Calculated properties

PBE0-D3(BJ) gives gaseous Mo(NtBu)2(NEt2)2 a dipole moment of 0.45 D, a HOMO energy of -5.49 eV, a computed HOMO-LUMO gap of 4.92 eV, a zero-point energy of 1393.6 kJ/mol, a standard entropy at 298 K of 772 J/(mol K) and a harmonic wavenumber of the strongest infrared band of 1276 cm-1. scalar-relativistic r2SCAN gives an isolated Ru⁰–Xe⁰ atom pair (lowest-energy state found, μ > 0 for Xe(δ+) polarity) a dipole moment (2.4 Å apart) of 0.20 D, a dipole moment (2.6 Å apart) of 2.78 D, a dipole moment (2.8 Å apart) of 2.39 D, a dipole moment (3 Å apart) of 1.96 D and a dipole moment (3.25 Å apart) of 1.45 D. scalar-relativistic r2SCAN gives an isolated He⁰–Se⁰ atom pair (lowest-energy state found, μ > 0 for Se(δ+) polarity) a dipole moment (0.07 Å apart) of -0.44 D, a dipole moment (0.1 Å apart) of -0.29 D, a dipole moment (0.125 Å apart) of -0.20 D, a dipole moment (0.15 Å apart) of -0.19 D, a dipole moment (0.2 Å apart) of -0.28 D and a dipole moment (0.25 Å apart) of -0.39 D. scalar-relativistic r2SCAN predicts that an isolated Br⁰–I⁰ atom pair (lowest-energy state found, μ > 0 for I(δ+) polarity) has a dipole moment (2.2 Å apart) of 0.19 D and a dipole moment (2.4 Å apart) of 0.50 D. PBE0-D3(BJ) predicts that gaseous In(OH) has a dipole moment of 1.95 D, a HOMO energy of -6.80 eV, a computed HOMO-LUMO gap of 5.38 eV, a zero-point energy of 29.4 kJ/mol, a standard entropy at 298 K of 256 J/(mol K) and a harmonic wavenumber of the strongest infrared band of 547 cm-1. PBE0-D3(BJ) gives gaseous BCl2(Me-amd) (Me-amd: N,N'-dimethylacetamidinato) a dipole moment of 6.47 D, a HOMO energy of -6.86 eV, a computed HOMO-LUMO gap of 6.29 eV, a zero-point energy of 365.5 kJ/mol, a standard entropy at 298 K of 446 J/(mol K) and a harmonic wavenumber of the strongest infrared band of 1627 cm-1. PBE0-D3(BJ) predicts that gaseous In(NMe2)2(OiPr) has a dipole moment of 1.68 D, a HOMO energy of -5.78 eV, a computed HOMO-LUMO gap of 4.82 eV, a zero-point energy of 682.0 kJ/mol, a standard entropy at 298 K of 559 J/(mol K) and a harmonic wavenumber of the strongest infrared band of 2957 cm-1. ωB97M-V without VV10//ωB97X-D3(BJ) predicts that gaseous MoF2 (name: molybdenum difluoride) has a dipole moment of 2.16 D. PBE0-D3(BJ) gives gaseous Ga(iPr-fmd)3 (iPr-fmd: N,N'-diisopropylformamidinato) a dipole moment of 0.13 D, a HOMO energy of -5.56 eV, a computed HOMO-LUMO gap of 5.34 eV, a zero-point energy of 1708.3 kJ/mol, a standard entropy at 298 K of 887 J/(mol K) and a harmonic wavenumber of the strongest infrared band of 1664 cm-1. PBE0-D3(BJ) gives gaseous AlH2(OtBu) a dipole moment of 1.14 D, a HOMO energy of -7.82 eV, a computed HOMO-LUMO gap of 6.83 eV, a zero-point energy of 365.5 kJ/mol, a standard entropy at 298 K of 374 J/(mol K) and a harmonic wavenumber of the strongest infrared band of 780 cm-1. ωB97M-V without VV10//ωB97X-D3(BJ) predicts that gaseous GeMe3(acac) (name: (acetylacetonato)trimethylgermane) has a dipole moment of 1.72 D. scalar-relativistic r2SCAN predicts that an isolated O⁰–I⁰ atom pair (lowest-energy state found, μ > 0 for I(δ+) polarity) has a dipole moment (0.2 Å apart) of 4.06 D, a dipole moment (0.25 Å apart) of 3.65 D, a dipole moment (0.3 Å apart) of 2.65 D, a dipole moment (0.35 Å apart) of 1.30 D, a dipole moment (0.4 Å apart) of 1.04 D and a dipole moment (0.45 Å apart) of 1.71 D. scalar-relativistic r2SCAN gives an isolated Sr⁰–Pt⁰ atom pair (lowest-energy state found, μ > 0 for Pt(δ+) polarity) a dipole moment (0.35 Å apart) of -2.31 D, a dipole moment (0.4 Å apart) of -2.62 D, a dipole moment (0.45 Å apart) of -0.91 D, a dipole moment (0.5 Å apart) of -1.03 D, a dipole moment (0.6 Å apart) of -2.81 D and a dipole moment (0.7 Å apart) of -4.68 D. ωB97X-D3(BJ) predicts that gaseous W(SiH2ClO)ClF4 has a dipole moment of 3.24 D. PBE0-D3(BJ) predicts that gaseous ReCp(CO)2(PEt3) has a dipole moment of 4.96 D, a HOMO energy of -5.78 eV, a computed HOMO-LUMO gap of 5.37 eV, a zero-point energy of 797.7 kJ/mol, a standard entropy at 298 K of 606 J/(mol K) and a harmonic wavenumber of the strongest infrared band of 1978 cm-1. ωB97M-V without VV10//ωB97X-D3(BJ) gives gaseous HNMe2 (name: dimethylamine) a dipole moment of 1.03 D and a mean static electronic polarizability of 5.69 Å³. ωB97X-D3(BJ) predicts that gaseous Pt(SiH3)2(CH3)2(CO) (remark: a species has a lower, rearranged form) has a dipole moment of 0.79 D. ωB97M-V without VV10//ωB97X-D3(BJ) gives gaseous MnF4 (name: manganese tetrafluoride) a dipole moment of 0.84 D. PBE0-D3(BJ) predicts that gaseous SiCl4(NCMe) (NCMe: acetonitrile) has a dipole moment of 3.49 D, a HOMO energy of -9.41 eV, a computed HOMO-LUMO gap of 8.56 eV, a zero-point energy of 139.9 kJ/mol, a standard entropy at 298 K of 471 J/(mol K) and a harmonic wavenumber of the strongest infrared band of 611 cm-1. ωB97M-V without VV10//ωB97X-D3(BJ) gives gaseous SnMe(NMe2)3 (name: tris(dimethylamido)(methyl)tin) a dipole moment of 1.08 D. ωB97M-V without VV10//ωB97X-D3(BJ) predicts that gaseous SeMe2 (name: dimethylselenium) has a dipole moment of 1.41 D. scalar-relativistic r2SCAN gives an isolated Te⁰–Lu⁰ atom pair (lowest-energy state found, μ > 0 for Lu(δ+) polarity) a dipole moment (0.4 Å apart) of 2.84 D, a dipole moment (0.45 Å apart) of 2.57 D, a dipole moment (0.5 Å apart) of 4.91 D, a dipole moment (0.6 Å apart) of 5.47 D, a dipole moment (0.7 Å apart) of 4.30 D and a dipole moment (0.8 Å apart) of 5.02 D. ωB97X-D3(BJ) predicts that gaseous Ru(Si(OSiH3)3)(CH3)(tmm)(CO)2 (tmm: trimethylenemethane) has a dipole moment of 1.88 D. PBE0-D3(BJ) gives gaseous [In(NEt2)]2 a dipole moment of 0.07 D, a HOMO energy of -4.82 eV, a computed HOMO-LUMO gap of 3.45 eV, a zero-point energy of 723.5 kJ/mol, a standard entropy at 298 K of 579 J/(mol K) and a harmonic wavenumber of the strongest infrared band of 2940 cm-1.